First-principles data

DFT (r2SCAN) predicts that Li substituting for Ga in monoclinic Ga2O3 (Ga_tet site, -2 charge state) has a d(Li–O) for the 2 closest O atoms of 1.88 angstrom, a Li–O stretching force constant for the 2 nearest O neighbors of 3.2 eV/Å², a separation between lithium and its 3rd closest neighbouring oxygen atom of 1.91 angstrom, a Li–O bond-stretching force constant k (3rd closest O atom) of 2.6 eV/Å², a Li–O distance (4th nearest O atom) of 1.97 angstrom and a spring constant along the line from lithium to the 4th closest oxygen atom of 1.6 eV/Å². DFT (PBEsol) gives an interstitial Li atom in wurtzite BeO (q = +1) a d(Li–O) for the 3 closest O atoms of 1.78 angstrom, a Li–O stretching force constant for the 3 nearest O neighbors of 5.0 eV/Å², a d(Li–Be) for the 3 closest Be atoms of 1.91 angstrom, a Li–Be stretching force constant for the 3 nearest Be neighbors of 6.4 eV/Å², a Li–O distance (4th to 6th nearest O atoms) of 2.02 angstrom and a radial spring constant between lithium and the 4th to 6th closest oxygen atoms of -0.1 eV/Å². hybrid DFT (HSE06) gives Li substituting for Zn in wurtzite ZnO [No. 186] (q = -1) a d(Li–O) for the 4 closest O atoms of 1.99 angstrom and a Li–O stretching force constant for the 4 nearest O neighbors of 1.1 eV/Å².